Computed values

intermediate along the aqueous pathway breaking the Si–N bond of the Si3N4 model cluster Si(OH)3-NH2 with anionic HF2⁻, 4 further explicit waters, etchant at 1 mol/L, associative path; at this point: adduct
functional: B3LYP-D4/C-PCM
Si–N distance to the leaving group: 1.966 Å
Si-F bond length (entering group): 1.732 Å
angle between the newly formed bond and the leaving-group bond: 177 deg

intermediate of the gas-phase ligand exchange ScCp3 + AlCl3 → ScCp2Cl + AlCpCl2, singlet state, old and new bonds both present
functional: r²SCAN-D4//ωB97X-D3(BJ)
remark: not checked against measurements
ΔH(298 K) relative to separated reactants: -154.0 kJ/mol

pristine tungsten (110) substrate, surface W atom (bonded to H and 10 W, and to C of the adsorbate; level with the adsorbate-free surface's top heavy atom; one of 2 alike) beside the adsorbed product of the step GaMe3 → GaMe2* + Me*, coverage 0.88 × 10¹⁴ cm⁻²
functional: PBEsol ΔSCF on r²SCAN+rVV10 geometries
remark: its lab check passed, but had no case like this; the product may have lower forms
binding energy of the W 4f7/2 photoemission line (zero at the Fermi level, calibrated using one measured line): 31.24 eV
W 4f7/2 BE shift from the substrate signal: -0.15 eV

hydroxylated monoclinic HfO2(-111), with 2.3 terminal OH and 2.3 bridging OH per nm², after adding 3.1 HF per nm², one impact of a neutral 25 eV Ar atom, normal incidence, impact parameters 0.31 Å to Hf (2.1 Å deep) and 1.68 Å to O (1.6 Å deep), slab at 0 K, depth measured from the topmost host atom, positive inward
functional: r²SCAN molecular dynamics
remark: one trajectory, not a mean
projectile–nearest-atom separation at 1.2 fs: 3.79 Å
projectile–nearest-atom separation at 7.1 fs: 3.50 Å
projectile–nearest-atom separation at 13 fs: 3.08 Å
projectile–nearest-atom separation at 18.9 fs: 2.44 Å
projectile–nearest-atom separation at 26.1 fs: 1.74 Å
projectile–nearest-atom separation at 30.1 fs: 1.58 Å